DFT results

## wurtzite AlN (P63mc), Ge on Al's site next to Si on Al's site, in its lowest form at each charge
r2SCAN meta-GGA results
remark: the pair may not be bound; not checked against measurements
lowest principal value of the elastic dipole (positive if it expands the crystal) (charge +2, Fermi level at the valence band top): -10.0 eV
middle principal value of the elastic dipole (positive if it expands the crystal) (charge +2, Fermi level at the valence band top): -9.8 eV
highest principal value of the elastic dipole (positive if it expands the crystal) (charge +2, Fermi level at the valence band top): 10.0 eV

## the transition state of the gas-phase reaction SiCl(CH3)3 + cyclo[OSiH2OSiH2OSiH2OSiH2] → Si(CH3)3(OSiH2OSiH2OSiH2OSiH2Cl), singlet path; second reactant: a molecular model of a siloxane ring of four Si; surface modeled: silica
ωB97X-D3(BJ) results
Si-Cl distance (forming bond): 3.00 Å
Si-Cl Mayer bond order (forming bond): 0.14

## the reaction CH3C(CH3)N* + O* → CH3C(CH2)N* + OH* on W(110)
RPBE//rev-vdW-DF2 results
activation barrier from the separately adsorbed reactants: 1.42 eV

## AlH(CH3)2I_ads → Al(CH3)2I_ads + H_ads on aluminum-terminated Al3Ti(110)
harmonic transition-state theory on r2SCAN+rVV10//rev-vdW-DF2 results
remark: the same calculation in rev-vdW-DF2 missed its lab check on barriers; an adsorbate has partly split
log10 of the backward rate constant in s⁻¹ (300 °C, per site at unit coverages): 13.1

## molybdenum (Im-3m, #229), freestanding 1.78 nm (110) film, 8 layers of atoms, upper face decorated with ordered fluorine adatoms (7.1 nm⁻²), J ∥ [1-1-1], T = 300 K
RPBE on rescaled r2SCAN geometries results
remark: not checked against measurements
ballistic conductance per width (Fermi level shifted by -0.2 eV): 23.9 G₀/nm
ballistic conductance per width (Fermi level shifted by -0.1 eV): 23.9 G₀/nm
ballistic conductance per width (Fermi level shifted by +0.1 eV): 24.4 G₀/nm
ballistic conductance per width (Fermi level shifted by +0.2 eV): 26.1 G₀/nm

## formation of H* and Si* from SiH* on a CoSi(100) slab whose termination exposes both Co and Si atoms
rev-vdW-DF2 results
remark: not checked against measurements
reaction energy (each species adsorbed separately): -0.04 eV

## CH3N(CH3)CH2CH* on NiSi(010) (Ni/Si termination, cell with b < a < c)
rev-vdW-DF2 results
net Bader charge on the adsorbate: -1.12 e
work function change on adsorption (one adsorbate per 1.16 nm²): -0.98 eV
highest harmonic wavenumber of the adsorbate: 3033 cm-1

## monoclinic HfO2(001) between TaN(001) electrodes, model's 35 N atoms bonded to six Ta in the electrode in a stack
PBEsol on r2SCAN geometries results
remark: atoms' shifts narrowly missed their lab check; one small model of the interface; the stack has a lower, rebuilt form
mean initial-state N 1s binding-energy shift (relative to the mean line inside the electrode): 0.19 eV
lowest initial-state N 1s binding-energy shift (relative to the mean line inside the electrode): -0.32 eV
highest initial-state N 1s binding-energy shift (relative to the mean line inside the electrode): 0.55 eV

## free-standing Hf0.5Zr0.5O2 slab (parent phase: polar orthorhombic Pca21, orientation: (101), cation layers: 8), spontaneous polarization along c, Hf and Zr on alternating atomic planes, 1 F⁻ per 37 Å² added at the positive surface with an equal number of O exchanged for F at the negative one
r2SCAN+rVV10 results
remark: not checked against measurements
mean bond length of F bound to 2 cations (at the polarization's positive face): 2.25 Å
mean Bader charge of F bound to 2 cations (at the polarization's positive face): -0.77 e
mean bond length of O bound to 2 cations (at the polarization's positive face): 2.02 Å
mean Bader charge of O bound to 2 cations (at the polarization's positive face): -1.26 e
mean bond length of O bound to 3 cations (at the polarization's positive face): 2.16 Å
mean Bader charge of O bound to 3 cations (at the polarization's positive face): -1.32 e

## non-crystalline SiO2 with 4.1 surface OH groups per square nanometer, tetrakis(dimethylamido)titanium adsorbed on a full inhibitor layer of bis(dimethylamino)dimethylsilane (bound by SiMe2(NMe2)2 + H* → SiC4H12N* + C2H7N; 2.1 per nm²), A = 1.45 nm², P = 10 Pa
transition-state theory on rev-vdW-DF2//r2SCAN+rVV10 results
remark: not checked against measurements; one patch of a glass that a learned potential made; the slab has a lower form; with estimated vibrations
log10 of the equilibrium fractional coverage by the intact molecule, ignoring reactions (250 °C): -9.6

## BaZrO3 perovskite, film orientation: (111), biaxial strain: -2%, SG: P-1
r2SCAN+rVV10 results
remark: not checked against measurements; its symmetry isn't settled
effective coordination number of Zr: 6
largest displacement of Zr from its ideal site: 0.00 Å
largest displacement of O from its ideal site: 0.17 Å

## vacancy-compensated Y-doped Pca2₁ HfO2, Y on 12.5% of cation sites and vacancies on 3.12% of O sites, fully relaxed, one Hf28Y4O62 SQS, lowest unconstrained polarization switching pathway found for 32 f.u.
HSE06 on r2SCAN+rVV10 geometries results
calculated band gap (at the transition state): 5.6 eV

## an O vacancy near the interface of amorphous Al2O3 on amorphous InGaZn4O7, 6.4 Å into the amorphous InGaZn4O7 from interface 1, at a site bonded to 1 Ga + 1 In + 2 Zn
HISS results
remark: one site in one model; the glass itself may hold the carrier; not converged with the cell's size; a lower structure may be missing; the same calculation in HSE06 missed its lab check
transition level above valence band of amorphous InGaZn4O7 (+2/0): 2.61 eV

## otherwise H-covered 4H-SiC(000-1) with bilayer steps, band of the antisymmetric Si-H stretch of SiH3 bonded to Si (one mode per cell) at the reacting site after the step SiH4(g) → SiH3* + H* (at an atom of a step's edge and the lower terrace's nearest (bare Si and bare C); with very narrow terraces), cell covering 2.6 square nanometres
r2SCAN+rVV10 results
remark: the product may have lower forms
harmonic wavenumber: 2199 cm-1
anharmonic wavenumber (Morse estimate): 2121 cm-1
harmonic wavenumber with D in place of H: 1588 cm-1

## gas-phase electron-impact dissociative ionization RuI3 + e⁻ → I⁺ + RuI2 + 2e⁻
PBE0-D3(BJ)//ωB97X-D3(BJ) results
remark: not checked against measurements; includes a large, rough spin-orbit shift
thermochemical threshold energy at 0 K: 12.04 eV

## BH3 adsorbed on bare Ru(0001), coverage 0.99 per nm², intact
r2SCAN+rVV10 results
net Bader charge on the adsorbate: -0.30 e
work function change on adsorption: -0.20 eV

## gas-phase reaction Rh(allyl)(CO)3 → Rh(allyl)(CO)2 + CO
PBE0-D3(BJ) results
Rh-C distance to the leaving ligand in the reactant: 1.985 Å
total Wiberg-Mayer bond order to the leaving ligand: 0.61
relaxed force constant of the bond that breaks: 165 N/m
Bader charge on the leaving ligand in the reactant: -0.12 e
electronic dissociation energy to unrelaxed fragments: 109 kJ/mol

## silicon (Fd-3m, #227), S_i at the 90° Shockley partial, Burgers vector 1/6⟨112⟩, line along ⟨110⟩, glide plane (111), core structure: glide set, with the double-period reconstruction, one defect per 15.4 Å of line
r2SCAN meta-GGA results
remark: this method missed its lab check
binding energy to the dislocation (positive if they attract, charge 0): 1.89 eV

## Os₂Al₃ (I4/mmm), Cl on the Al site, 4e sublattice of Al
LAK + defect scattering theory results
remark: not checked against measurements; spin-orbit coupling would change it
residual resistivity in the dilute limit (averaged over directions): 38.5 μΩ cm per at.%

## (Sr, Sn)-codoped AlN in the rocksalt structure (4.17% and 4.17% of cation sites, respectively), fully relaxed Al44Sr2Sn2N48 supercell, one special quasi-random structure
GGA-PBEsol results
remark: not checked against measurements
lattice constant a: 4.136 Å

## H/Ge(111) at a coverage of one H on every top-layer Ge atom, etch step (*Ge)3GeH + NH3(g) → (*Ge)2GeH(NH2) + *GeH (NH3 breaking the Ge-Ge back bond), computational cell spanning 1.25 nm² in the surface plane
HSE06-D3(BJ)//r2SCAN+rVV10 results
remark: r2SCAN+rVV10 missed its lab check on barriers
activation barrier (from the adsorbed state): 2.14 eV
transition-state energy (relative to the separated reactants): 2.00 eV
reverse barrier: 0.74 eV
overall barrier (largest rise from any state to a later one): 2.14 eV

## β-silicon nitride, N self-interstitial (N(i)), charge -3, C3h symmetry, atom: the defect's N, with 3 Si as neighbours
r2SCAN meta-GGA results
single-atom (Einstein) wavenumber (stiffest axis, with all other atoms held): 895 cm-1
single-atom (Einstein) wavenumber (middle axis, with all other atoms held): 894 cm-1
single-atom (Einstein) wavenumber (softest axis, with all other atoms held): 426 cm-1

## the reaction Co(acac)2* + H* → Co(acac)* + Hacac* on Co(0001), Hacac: acetylacetone (enol), acac: acetylacetonate
optB88-vdW//rev-vdW-DF2 results
remark: the same calculation in rev-vdW-DF2 missed its lab check; only an estimate, as no saddle converged
activation barrier from the separately adsorbed reactants: 1.66 eV

## c-boron phosphide, Si substitutional on B (Si(B)), N_defect = 1e20 cm^-3, charge state +1, free-carrier scattering omitted
r2SCAN + T-matrix and Boltzmann transport results
remark: this method missed its lab check on dopants that give free carriers
mean phonon-defect scattering rate (1.5 THz): 0.020 ns⁻¹
mean phonon-defect scattering rate (2 THz): 0.064 ns⁻¹
mean phonon-defect scattering rate (3 THz): 0.37 ns⁻¹
mean phonon-defect scattering rate (4 THz): 1.5 ns⁻¹
mean phonon-defect scattering rate (6 THz): 33 ns⁻¹
mean phonon-defect scattering rate (8 THz): 100 ns⁻¹

## the reaction AlI4* → AlI3* + I* on Al/Sc-terminated Al3Sc(111)
harmonic transition-state theory on RPBE//rev-vdW-DF2 results
remark: further bonds break past the saddle
log10 of the forward rate constant in s⁻¹ (200 °C): 9.4
log10 of the forward rate constant in s⁻¹ (300 °C): 9.9
log10 of the forward rate constant in s⁻¹ (400 °C): 10.3
log10 of the backward rate constant in s⁻¹ (300 °C, per site at unit coverages): 2.2

## Hf0.5Zr0.5O2 (polar orthorhombic, Pca2_1) co-doped with Y on 6.25% and Sc on 6.25% of cation sites, with charge-compensating vacancies on 3.12% of the O sublattice, stress-free, single Hf14Zr14Y2Sc2O62 special quasirandom structure, collective polarization reversal through the Pbcm intermediate with oxygen crossing the cation planes
HSE06 on r2SCAN+rVV10 geometries results
remark: not checked against measurements; the polar phase is strongly distorted
switching barrier: 190.9 meV per formula unit

## Sn(OH)2⁻ formation by electron attachment to gas-phase SnCl(OH)2 with loss of a neutral chlorine atom
ωB97M-V//ωB97X-D3(BJ) results
remark: not checked against measurements
thermochemical threshold energy at 0 K: 1.30 eV

## amorphous ternary oxide containing gallium and zinc in a mole ratio of 1 to 1, O atom (bonded to 1 Ga and 2 Zn; 3.70 Å from the defect) at an O vacancy holding one H (charge -1; as H on metal; the missing O was bonded to 2 Ga and 2 Zn; nearest metals Ga at 1.5 Å, Ga at 1.6 Å, Zn at 1.9 Å, Zn at 2.4 Å and Zn at 2.9 Å)
LAK on r2SCAN geometries results
remark: such values missed their lab check; a learned potential made the glass; metals trap two of the electrons, and in HSE06 such forms are almost never as stable as charge +1
quadrupole coupling C_Q of ¹⁷O: 3.40 MHz

## Si substituting for Al at the coincidence interface of NiAl(110) with Ru(0001), one solute atom per 0.93 nm², matched at 8:15 surface cells, rotated by 30°, Ru strained by -0.2% and -2.2%
GGA-PBEsol results
remark: not checked against measurements; an idealized interface, with no sites tried inside the Ru
segregation energy from a substitutional site in bulk NiAl (negative if bound) (most stable site): -0.22 eV

## polar Pca2_1 Hf0.5Zr0.5O2(001) slab between the (110) faces of two molybdenum electrodes shorted together, 8 cation planes thick, ordered alloy, bcc Mo strained to fit the film, abrupt single-domain model, polarization counted from cubic fluorite, polarized from bottom to top, with one O vacancy between cation planes 1 and 2 from the bottom, on a site that is threefold in the bulk, one per 79 Å², neutral cell, planes counted from the interface that the polarization points away from
r2SCAN+rVV10 results
remark: not checked against measurements
mean cation Bader charge in cation plane 7: 2.66 e
mean cation Bader charge in cation plane 8: 2.26 e

## φ-AgIn2 (I4/mcm), r2SCAN structure
HSE06 + Boltzmann transport with a constant mean free path results
remark: the same calculation in r2SCAN missed its lab check; the mean Hall coefficient's sign depends on the scattering that is assumed
ordinary weak-field Hall coefficient at 295 K (negative if electron-like) (field along a): 0.619 ×10⁻¹⁰ m³/C
ordinary weak-field Hall coefficient at 295 K (negative if electron-like) (field along c): -0.282 ×10⁻¹⁰ m³/C
ordinary weak-field Hall coefficient at 295 K (negative if electron-like) (averaged over directions): 0.319 ×10⁻¹⁰ m³/C

## the gas-phase dissociative ionization e⁻ + In(O)Me → InMe⁺ + O + 2 e⁻
ωB97M-V//ωB97X-D3(BJ) results
remark: not checked against measurements
thermochemical threshold energy at 0 K: 10.69 eV